Computed values

formula & symmetry & case & functional & result \\
\hline
tetragonal NbRuAl2 & I-4m2 & - & GGA-PBEsol & unit cell dimension a 3.946 Å; unit-cell edge length c 7.674 Å \\
tetragonal ordered Ta0.5Nb0.5C & P4/mmm & - & GGA-PBEsol & unit cell dimension a 3.142 Å; unit-cell edge length c 4.443 Å \\
PtNiSi2 & Pm & Ge substituting for Si (next to 2 Ni, 4 Pt and 5 Si), 8.33% Ge & r²SCAN & unit cell dimension a 4.846 Å; lattice constant b 3.330 Å; unit-cell edge length c 9.780 Å; avg. dopant–NN distance (11 neighbors) 2.712 Å; ΔV/V (per-atom volumes) 0.952 % \\
Fe7Co & Im-3m & Ni substituting for Co, 1 in 4 & GGA-PBE & unit cell dimension a 5.689 Å; avg. dopant–NN distance (8 neighbors) 2.479 Å; ΔV/V (per-atom volumes) 0.333 % \\